DFT results

At the rev-vdW-DF2//r2SCAN+rVV10 level, the reaction O-VO(OiPr)2* → O-VHO(OiPr)* + Me2C=O (β-hydride elimination; following O-H* + VO(OiPr)3 → O-VO(OiPr)2* + iPrOH; the grafted V is bonded to one O of the surface) on α-cristobalite SiO2(101) with 4.9 single silanols per nm² (1.63 nm² cell) (remark: not checked against measurements) shows an activation barrier of 1.97 eV, an energy barrier of the reverse surface reaction, from adsorbed products of 0.31 eV and an overall barrier height, largest energy difference between any state and a later, higher one, counting desorption of 2.44 eV.